- bare (101) surface of anatase TiO₂, surface Ti atom (bonded to 5 O, and to S of the adsorbate; 0.8 Å below the adsorbate-free surface's top heavy atom) beside intact adsorbed MeSH, adsorbed at a surface density of 0.86 × 10¹⁴ per cm²: r2SCAN ΔSCF on r2SCAN+rVV10 geometries (remark: its lab check passed, but had no case like this; less sure for a transition metal in a compound) XPS chemical shift of Ti 2p3/2 from the substrate component -0.12 eV, initial-state contribution to the Ti 2p3/2 core-level shift relative to the substrate peak -0.24 eV, Ti 2p3/2 XPS shift due to final-state effects, measured from the substrate's own peak 0.12 eV